MgRb2SiTe4 (#121)
functional: r²SCAN+rVV10
bulk modulus B: 21 GPa

SnCs2S3 (#12)
functional: r²SCAN+rVV10
bulk modulus B: 17 GPa

Bi2GeTe4 (R3m)
functional: r²SCAN+D4
bulk modulus B: 31 GPa

post-perovskite IrNaO3
functional: r²SCAN+rVV10
bulk modulus B: 118 GPa